First-principles data

1. hydroxylated α-cristobalite SiO2(101) (single silanols, 4.9 OH/nm²), O atom (in Cl3H2HfO3Si; bonded to Si and Hf) of the adsorbed product of the step Hf-O-H* + SiCl4 → Hf-O-SiCl3* + HCl (earlier: HfCl4 binds at O-H and loses Cl as HCl, then H2O replaces the grafted group's Cl with OH, releasing HCl (three times)), adsorbed at an areal density of 0.61/nm²: HSE06 ΔSCF on r2SCAN+rVV10 geometries (remark: its lab check passed, but had no case like this; the product may have lower forms) core-level O 1s binding energy (from the vacuum level of the adsorbate-free surface, calibrated to one measured line) 537.32 eV, core-level O 1s binding-energy shift (relative to the substrate's own line) -0.64 eV